DFT results

Q: What does r2SCAN give for the Si–vacancy complex (SiIn–VO) in bixbyite In2O3 in No. 206 (charge +3, C1 symmetry, local vibrational mode: the 2nd highest of 4) (remark: its lab check passed, but had no case like this)?
A: The ²⁸Si→³⁰Si isotope shift of the harmonic frequency for the defect's Si atom is -8.4 cm^-1.

Q: What does HSE06 give for Ga-site Ir (IrGa) in monoclinic Ga2O3 (charge +1, spin 1/2, on the Ga site with 6 O at a mean 2.00 Å, about Cs symmetry, nucleus: O with 3 Ga at 1.91 to 2.14 Å and 1 Ir at 1.99 Å, 1.99 Å from the atom with the most spin)?
A: The Fermi contact hyperfine coupling a_iso of ¹⁷O is -1.04 MHz, the A_dip(¹⁷O) (A∥ = A_iso + 2A_dip) is -5.86 MHz, the nuclear quadrupole coupling constant of ¹⁷O is 3.55 MHz, the asymmetry of the EFG tensor is 0.88, the spin-up minus spin-down electron count in the atom's Voronoi cell is 0.032 electrons and the p-orbital spin population in the atom's PAW sphere is 0.015 electrons.

Task: estimate the HSE06 on r2SCAN geometries result for an O atom (bonded to 2 Ga; 3.03 Å from the defect) at an O vacancy holding two H (charge 0; as two H on metals; the missing O was bonded to 2 Ga and 1 Zn; nearest metals Ga at 2.0 Å, Zn at 2.0 Å, Ga at 2.3 Å, Ga at 3.2 Å and Ga at 3.2 Å) in amorphous Ga-Zn oxide (Ga:Zn = 2:1) (remark: such values missed their lab check; a learned potential made the glass).
Answer: C_Q (e²qQ/h) of ¹⁷O -5.75 MHz

Q: What does PBEsol give for (Sc, P)-codoped t-Hf0.5Zr0.5O2 (P42/nmc) with dopants on 6.25% and 6.25% of cation sites, respectively (unstressed, disorder represented by a single Hf14Zr14Sc2P2O64 quasirandom cell) (remark: not checked against measurements; the tetragonal cell is distorted, and is tetragonal only on average)?
A: The smallest pseudocubic lattice constant is 5.058 Å, the intermediate pseudocubic lattice constant is 5.084 Å and the longest pseudocubic lattice parameter is 5.167 Å.